Calculations on the reaction SnCl3* + H* → SnCl2* + HCl(g) (elimination from an adsorbed fragment; the group's Cl leaves with the other site's H, and its Sn atom bonds to that site) at two bonded surface atoms (Ge-SnCl3 and Ge-H) on otherwise H-covered Si(110) (1.25 nm² cell) with r2SCAN+rVV10 (remark: its k-points omit Γ, so the gap may be too wide) yield a highest occupied level of the slab (before the step, relative to vacuum) of -6.27 eV, a lowest unoccupied level of the slab (before the step, relative to vacuum) of -4.26 eV, a highest occupied level of the slab (after the step, with any gaseous product gone, relative to vacuum) of -5.96 eV and a lowest unoccupied level of the slab (after the step, with any gaseous product gone, relative to vacuum) of -4.48 eV.
With r2SCAN, we obtain for amorphous TiO₂ with one added W atom (in charge state +6, mean value across supercells) (remark: not checked against measurements; a learned potential made the glass; a saddle is unconfirmed; a lower path may be missing) a barrier to migrate 10 Å from its lowest site of 4.82 eV.